interstitial H near the interface of pseudomorphic Al0.25Ga0.75N on GaN(0001) (0.1 Å into the Al0.25Ga0.75N from interface 2, the N face, (000-1), of GaN against Al0.25Ga0.75N, bonded to 1 Ga + 1 N at charge +1, bonded to 1 Al + 2 Ga at charge -1, Fermi level at the VBM of GaN, against H2 molecules) was studied in r²SCAN (remark: one site in one model; not checked against measurements), where its defect formation energy in charge state +1 equals -0.05 eV, its defect formation energy in charge state 0 equals 2.90 eV and its defect formation energy in charge state -1 equals 4.29 eV.
Ge dangling bond with two Ge and one O back bonds near the Ge(001)/Al2O3 interface (0.3 Å into the Ge from interface 2, the lower (001) face of Ge against Al2O3, total charge 0, reaction: Ge• + H2 → Ge-H + H) was studied in RPBE (remark: one path at one site in one model; the released atom ends up bonded, not free; an end point may not be fully relaxed; more than one step, with one saddle converged; not checked against measurements), where its reverse activation energy equals 0.53 eV.
the gas-phase dissociative ionization e⁻ + TaF4(OiPr) → TaF3(OiPr)⁺ + F + 2 e⁻ was studied in r²SCAN-D4//ωB97X-D3(BJ) (remark: not checked against measurements), where its minimum energy thermochemically required for the reaction at 0 K equals 12.46 eV.
Within harmonic transition-state theory on RPBE//rev-vdW-DF2, the reaction CH3CHC* → CH2CHC* + H* on Mo/N-terminated β-Mo2N(001) (remark: the program warned about an electronic state) is found to have a log10 of the reverse reaction rate per site in s⁻¹ at unit coverages and 300 °C of 5.7.